Computed values

DFT (r2SCAN) predicts that Ta3Mn3Ir3Al2Tl (#44) ((001) biaxial strain, ε = -1.5%) has a longest distance from Al to its first shell of neighbours of 2.630 Å and a strain normal to the (001) plane of 1.457 %.
r²SCAN+rVV10 predicts that Ga2AlB2N5 (#44) (P = 6 GPa) has a longest distance from Al to its first shell of neighbours of 1.863 Å and a change in volume of -2.238 %.
DFT (r2SCAN) gives ordered AlP0.5Sb0.5 (#26) (P = 6 GPa) a longest distance from Al to its first shell of neighbours of 2.599 Å and a change in volume of -7.046 %.
DFT (r2SCAN) predicts that In2AlGaSe6 (P1) (at 4 GPa) has a longest distance from Al to its first shell of neighbours of 2.420 Å and a change in volume of -10.15 %.
r²SCAN+D3(BJ) predicts that CuAlTe2 (#6) (P = 2 GPa) has a longest distance from Al to its first shell of neighbours of 2.762 Å and a change in volume of -6.772 %.
DFT (r2SCAN) gives TiAl2 (#65) ((100) biaxial strain, ε = -3%) a longest distance from Al to its first shell of neighbours of 2.836 Å and a strain normal to the (100) plane of 1.886 %.
DFT (r2SCAN) predicts that In3AlP3As (Amm2) (+2.4% biaxial strain in the (010) plane) has a longest distance from Al to its first shell of neighbours of 2.539 Å and a strain normal to the (010) plane of -1.446 %.
DFT (r2SCAN) predicts that Co3Al2Ge2 (#71) has a longest distance from Al to its first shell of neighbours of 2.989 Å.
DFT (r2SCAN) gives WAlO4 (#65) ((010) biaxial strain, ε = +3.6%) a longest distance from Al to its first shell of neighbours of 1.984 Å and a strain normal to the (010) plane of -1.985 %.
DFT (r2SCAN) gives Ga2AlInAs3Sb (#8) ((100) biaxial strain, ε = +2%) a longest distance from Al to its first shell of neighbours of 2.632 Å and a strain normal to the (100) plane of -0.944 %.
DFT-PBEsol predicts that GaAl2P3 (#44) has a longest distance from Al to its first shell of neighbours of 2.367 Å.
DFT (r2SCAN) gives ordered AlAs0.25Sb0.75 (#38) (P = 3 GPa) a longest distance from Al to its first shell of neighbours of 2.646 Å and a change in volume of -4.471 %.
hybrid DFT (HSE06) gives Ga3AlAs2Sb2 (#25) ((100) biaxial strain, ε = -0.8%) a longest distance from Al to its first shell of neighbours of 2.617 Å and a strain normal to the (100) plane of 0.440 %.
hybrid DFT (HSE06) predicts that Al4N3P (#6) ((001) biaxial strain, ε = +1.5%) has a longest distance from Al to its first shell of neighbours of 2.008 Å and a strain normal to the (001) plane of -0.997 %.
r²SCAN+rVV10 gives AlSiTe3 (#12) ((001) biaxial strain, ε = +1.5%) a longest distance from Al to its first shell of neighbours of 2.865 Å and a strain normal to the (001) plane of -0.642 %.
DFT (r2SCAN) gives AlPS3Se (P1) (+1.6% biaxial strain in the (001) plane) a longest distance from Al to its first shell of neighbours of 2.400 Å and a strain normal to the (001) plane of -1.774 %.
rev-vdW-DF2 predicts that AlBN2 (#8) ((010) biaxial strain, ε = +0.5%) has a longest distance from Al to its first shell of neighbours of 2.135 Å and a strain normal to the (010) plane of -0.104 %.
DFT-PBEsol predicts that Hg2InAlI4 (#1) ((001) biaxial strain, ε = +0.75%) has a longest distance from Al to its first shell of neighbours of 2.584 Å and a strain normal to the (001) plane of -0.318 %.
DFT (r2SCAN) predicts that Al2NP (#26) (P = 4 GPa) has a longest distance from Al to its first shell of neighbours of 1.959 Å and a change in volume of -2.785 %.
DFT (r2SCAN) predicts that Sc3In3Al2N8 (#10) (under uniaxial strain of -2% in the [010] direction) has a longest distance from Al to its first shell of neighbours of 2.235 Å and a mean transverse strain of 0.502 %.
r²SCAN+D3(BJ) gives Ga2AlTe3 (#12) (under uniaxial strain of +1.2% in the [010] direction) a longest distance from Al to its first shell of neighbours of 2.658 Å and a mean transverse strain of -0.364 %.
DFT (r2SCAN) predicts that ScGaAl2N4 (#25) ((001) biaxial strain, ε = +3%) has a longest distance from Al to its first shell of neighbours of 1.933 Å and a strain normal to the (001) plane of -4.010 %.
DFT (r2SCAN) gives GaAl3P2As2 (#25) a longest distance from Al to its first shell of neighbours of 2.442 Å.
DFT (r2SCAN) predicts that Al3N2P (Imm2) (-1.6% biaxial strain in the (001) plane) has a longest distance from Al to its first shell of neighbours of 1.941 Å and a strain normal to the (001) plane of 1.734 %.